At the r²SCAN+rVV10 level, Tl6Ti2O6S (C2/m) shows a change of the mean refractive index with pressure of 99.94 10⁻³ per GPa, a largest acousto-optic figure of merit for longitudinal sound of 551.18 10⁻¹⁵ s³/kg and a largest Brillouin figure n⁷p²/ρv of 3449 10⁻⁹ m² s/kg. According to r²SCAN+rVV10, orthorhombic potassium copper thorium sulfide KCuThS3 (Cmcm, orthorhombic) has a change of the mean refractive index with pressure of 27.11 10⁻³ per GPa, a largest stress-optic coefficient of 19 per TPa, a largest acousto-optic figure of merit for longitudinal sound of 71.25 10⁻¹⁵ s³/kg and a largest Brillouin figure n⁷p²/ρv of 669.2 10⁻⁹ m² s/kg. At the r²SCAN+rVV10 level, orthorhombic Cs4OCl2 (Cmmm, orthorhombic) shows a change of the mean refractive index with pressure of 48.07 10⁻³ per GPa, a largest stress-optic coefficient of 44.17 per TPa, a largest acousto-optic figure of merit for longitudinal sound of 64.72 10⁻¹⁵ s³/kg and a largest Brillouin figure n⁷p²/ρv of 458 10⁻⁹ m² s/kg. According to r²SCAN+rVV10, orthorhombic K2NaTeSe2Cl (Amm2, orthorhombic) has a change of the mean refractive index with pressure of 67.91 10⁻³ per GPa, a largest stress-optic coefficient of 89.9 per TPa, a largest acousto-optic figure of merit for longitudinal sound of 275.80 10⁻¹⁵ s³/kg and a largest Brillouin figure n⁷p²/ρv of 5264.2 10⁻⁹ m² s/kg. At the r²SCAN+rVV10 level, rhombohedral potassium calcium iodide K4CaI6 (R-3c, rhombohedral) shows a change of the mean refractive index with pressure of 41.27 10⁻³ per GPa, a largest stress-optic coefficient of 4.00 per TPa, a largest acousto-optic figure of merit for longitudinal sound of 28.10 10⁻¹⁵ s³/kg and a largest Brillouin figure n⁷p²/ρv of 303.9 10⁻⁹ m² s/kg. At the r²SCAN+rVV10 level, monoclinic ordered KTl2LaSe0.25S2.75 (Pm, monoclinic) shows a change of the mean refractive index with pressure of 86.50 10⁻³ per GPa, a largest acousto-optic figure of merit for longitudinal sound of 712.90 10⁻¹⁵ s³/kg and a largest Brillouin figure n⁷p²/ρv of 3244.6 10⁻⁹ m² s/kg. At the r²SCAN level, orthorhombic CdZn2(CN2)3 (F222, orthorhombic) shows a change of the mean refractive index with pressure of 5.01 10⁻³ per GPa, a largest stress-optic coefficient of 61.43 per TPa, a largest acousto-optic figure of merit for longitudinal sound of 3.14 10⁻¹⁵ s³/kg and a largest Brillouin figure n⁷p²/ρv of 195.9 10⁻⁹ m² s/kg. At the r²SCAN+rVV10 level, tetragonal thallium lanthanum gallium iodide TlLaGa4I8 (I-4, tetragonal) shows a change of the mean refractive index with pressure of 124.46 10⁻³ per GPa, a largest stress-optic coefficient of 98.1 per TPa, a largest acousto-optic figure of merit for longitudinal sound of 835.17 10⁻¹⁵ s³/kg and a largest Brillouin figure n⁷p²/ρv of 5823 10⁻⁹ m² s/kg. At the r²SCAN+rVV10 level, triclinic thallium vanadium oxide Tl5VO5 (P1, triclinic) shows a change of the mean refractive index with pressure of 82.71 10⁻³ per GPa, a largest stress-optic coefficient of 85.42 per TPa, a largest acousto-optic figure of merit for longitudinal sound of 546.60 10⁻¹⁵ s³/kg and a largest Brillouin figure n⁷p²/ρv of 5977.4 10⁻⁹ m² s/kg. According to r²SCAN+rVV10, tetragonal silver copper aluminum telluride AgCuAl2Te4 (I-4, tetragonal) has a change of the mean refractive index with pressure of -0.49 10⁻³ per GPa, a largest stress-optic coefficient of 53.3 per TPa, a largest acousto-optic figure of merit for longitudinal sound of 20.60 10⁻¹⁵ s³/kg and a largest Brillouin figure n⁷p²/ρv of 227.3 10⁻⁹ m² s/kg. At the r²SCAN+rVV10 level, AlSbAs2 (Pnma) shows a change of the mean refractive index with pressure of 58.65 10⁻³ per GPa, a largest stress-optic coefficient of 125.76 per TPa, a largest acousto-optic figure of merit for longitudinal sound of 954.00 10⁻¹⁵ s³/kg and a largest Brillouin figure n⁷p²/ρv of 50704.7 10⁻⁹ m² s/kg. At the r²SCAN+rVV10 level, fergusonite YNbO4 shows a change of the mean refractive index with pressure of 3.19 10⁻³ per GPa, a largest stress-optic coefficient of 9.97 per TPa, a largest acousto-optic figure of merit for longitudinal sound of 2.36 10⁻¹⁵ s³/kg and a largest Brillouin figure n⁷p²/ρv of 209 10⁻⁹ m² s/kg.